Computed values

Q: What does HSE06 hybrid DFT give for AgCuIn2S4 in I-4?
A: The calculated minimum vertical gap between the valence and conduction bands is 1.25 eV.

Task: estimate the HSE06 hybrid DFT result for Ti2SnO6 in P-31m.
Answer: calculated minimum vertical gap between the valence and conduction bands 3.96 eV

Q: What does HSE06 hybrid DFT give for BaHf(BO3)2 in R-3?
A: The calculated minimum vertical gap between the valence and conduction bands is 6.61 eV and the calculated band gap with SOC is 6.60 eV.

Q: What does HSE06 hybrid DFT give for O8Sr3Ta2 in C2/c?
A: The calculated minimum vertical gap between the valence and conduction bands is 5.62 eV and the calculated band gap with SOC is 5.60 eV.

Task: estimate the HSE06 hybrid DFT result for LiLuO2 in R-3m.
Answer: calculated minimum vertical gap between the valence and conduction bands 6.31 eV, calculated band gap with SOC 6.07 eV, crystal density 7.66 g/cm3 and decomposition energy (negative if stable) 89 meV atom⁻¹

Q: What does HSE06 hybrid DFT give for F17H8Li8Mg6Rb5 in Amm2?
A: The calculated minimum vertical gap between the valence and conduction bands is 6.84 eV and the calculated band gap with SOC is 6.84 eV.

Task: estimate the r2SCAN+U result for La2NiHfO6 in P21/c.
Answer: calculated minimum vertical gap between the valence and conduction bands 4.33 eV

Q: What does HSE06 hybrid DFT give for RaTe in Fm-3m?
A: The calculated minimum vertical gap between the valence and conduction bands is 2.85 eV.

Q: What does HSE06 hybrid DFT give for CaN2Sn2 in R-3m?
A: The calculated minimum vertical gap between the valence and conduction bands is 2.07 eV.

Task: estimate the HSE06 hybrid DFT result for K5Se3 in I4/m.
Answer: calculated minimum vertical gap between the valence and conduction bands 1.69 eV and calculated band gap with SOC 1.54 eV

Q: What does HSE06 hybrid DFT give for Bi6MoO12 in R-3?
A: The calculated minimum vertical gap between the valence and conduction bands is 2.98 eV.

Q: What does HSE06 hybrid DFT give for BiAsTe3 in R3m?
A: The calculated minimum vertical gap between the valence and conduction bands is 0.77 eV.

Task: estimate the HSE06 hybrid DFT result for K3V5O14 in P31m.
Answer: calculated minimum vertical gap between the valence and conduction bands 3.61 eV

Q: What does HSE06 hybrid DFT give for H3Sc in R-3c?
A: The calculated minimum vertical gap between the valence and conduction bands is 2.01 eV.

Task: estimate the HSE06 hybrid DFT result for Ca2PtO4 in Pbca.
Answer: calculated minimum vertical gap between the valence and conduction bands 2.41 eV

Q: What does HSE06 hybrid DFT give for Be2Ge5N8 in P21/m?
A: The calculated minimum vertical gap between the valence and conduction bands is 3.94 eV and the calculated band gap with SOC is 3.91 eV.

Q: What does HSE06 hybrid DFT give for As3Ba2Ca2F5Zn3 in P4/nmm?
A: The calculated minimum vertical gap between the valence and conduction bands is 0.70 eV.

Q: What does HSE06 hybrid DFT give for Cd3O4Sr in P2/c?
A: The calculated minimum vertical gap between the valence and conduction bands is 2.05 eV, the crystal density is 7.29 g/cm3 and the decomposition energy (negative if stable) is 3 meV atom⁻¹.

Q: What does HSE06 hybrid DFT give for Al2MgNb4O10 in Pnnm?
A: The calculated minimum vertical gap between the valence and conduction bands is 2.12 eV.

Q: What does HSE06 hybrid DFT give for Ca2GeHg in Fm-3m?
A: The calculated minimum vertical gap between the valence and conduction bands is 0.05 eV.

Task: estimate the r2SCAN meta-GGA result for Th2S3-type O3Ti2 in Pnma.
Answer: calculated minimum vertical gap between the valence and conduction bands 0.36 eV

Q: What does HSEsol give for AgScOSe in P4/nmm?
A: The calculated minimum vertical gap between the valence and conduction bands is 1.98 eV, the crystal density is 6.40 g/cm3 and the decomposition energy (negative if stable) is 111 meV atom⁻¹.

Task: estimate the HSE06 hybrid DFT result for Ca2Ga3Si3O12F in P21/m.
Answer: calculated minimum vertical gap between the valence and conduction bands 5.69 eV

Q: What does HSE06 hybrid DFT give for O12W3Y2 in P21/c?
A: The calculated minimum vertical gap between the valence and conduction bands is 5.26 eV and the calculated band gap with SOC is 5.20 eV.

Task: estimate the HSE06 hybrid DFT result for CuSe2Ta in P63mc.
Answer: calculated minimum vertical gap between the valence and conduction bands 1.51 eV

Task: estimate the HSE06 hybrid DFT result for Zr3TiO8 in I-42m.
Answer: calculated minimum vertical gap between the valence and conduction bands 5.20 eV

Q: What does HSE06 hybrid DFT give for BPH4 in Pmmn?
A: The calculated minimum vertical gap between the valence and conduction bands is 6.11 eV.

Q: What does HSE06 hybrid DFT give for Bi8F6Si in P1?
A: The calculated minimum vertical gap between the valence and conduction bands is 0.81 eV.

Q: What does HSE06 hybrid DFT give for MgSn3Te4 in R3m?
A: The calculated minimum vertical gap between the valence and conduction bands is 1.12 eV.

Q: What does HSE06 hybrid DFT give for Na2GeS3 in P21/c?
A: The calculated minimum vertical gap between the valence and conduction bands is 3.64 eV.

Q: What does r2SCAN+U give for CuO3Tb in Pnma (remark: 4f levels left out)?
A: The calculated minimum vertical gap between the valence and conduction bands is 1.19 eV and the calculated band gap with SOC is 1.00 eV.

Q: What does HSE06 hybrid DFT give for Cs2GeHgSe4 in C2/c?
A: The calculated minimum vertical gap between the valence and conduction bands is 1.80 eV.